First-principles data

Sc<sub>3</sub>CuZnCd<sub>2</sub>Si<sub>2</sub> (Amm2)
functional: r2SCAN
atomic volume: 18 Å³/atom

Lu<sub>2</sub>Sc<sub>4</sub>Al<sub>2</sub>N (I4/mmm)
functional: r2SCAN
atomic volume: 20 Å³/atom

Ag<sub>2</sub>SbS<sub>3</sub> (Imm2)
functional: r2SCAN
atomic volume: 24 Å³/atom

Hf<sub>6</sub>TiMnPd<sub>4</sub> (I4mm)
functional: PBEsol
remark: not the ground state
atomic volume: 18 Å³/atom

AgSbO<sub>2</sub> (P2<sub>1</sub>/m)
functional: PBEsol
atomic volume: 17 Å³/atom

Cd<sub>8</sub>O<sub>2</sub>Se<sub>5</sub>S (P1)
functional: BEEF-vdW
atomic volume: 26 Å³/atom

PbSi3C2Ge2 (Fmm2)
functional: MACE-MPA-0 (machine-learned potential)
atomic volume: 18 Å³/atom

ordered Rb<sub>0.5</sub>K<sub>0.5</sub>CdAs (P-3m1)
functional: MACE-MPA-0 (machine-learned potential)
atomic volume: 32 Å³/atom

BaAu<sub>2</sub>AlSn (P4/nmm)
functional: r2SCAN
atomic volume: 24 Å³/atom

SnTeS (P4<sub>2</sub>mc)
functional: HSE06+D3(BJ)
atomic volume: 29 Å³/atom

SrPtZn (P4/nmm)
functional: PBEsol
atomic volume: 22 Å³/atom

Li<sub>2</sub>CaBr<sub>4</sub> (C2/m)
functional: PBEsol
atomic volume: 28 Å³/atom